DFT results

| crystal | space group | system | theory | remark | largest spin moment on one atom [μB] | measured |
|---|---|---|---|---|---|---|
| GeTiSe3 | R-3 | - | LDA | doubtful | 0.000 | - |
| V2MoSe6 | P-6m2 | - | r2SCAN+rVV10 | - | 1.125 | - |
| Cs1 Cu1 Se3 U1 | Cmcm | +1% biaxial strain in the (100) plane | HSE06 | - | 1.947 | - |
| V5 Zr4 | I4/mmm | spins ferromagnetic | PBEsol | doubtful | 0.374 | - |
| CmCl₃ | P6₃/m | - | PBEsol | - | 6.676 | - |
| Cl6 Mg1 Mn1 | P312 | - | mTASK | - | 3.447 | - |
| S4 Sm3 | I4̄3d | on the lattice of La3S4 | HSE06 | - | 5.304 | - |
| Cl2 Co1 | P3̄m1 | - | M08-SO | - | 2.707 | Cl2 Co1 (rhombohedral, R-3m): ordered moment = 3.1 μB (for Co, neutron diffraction) |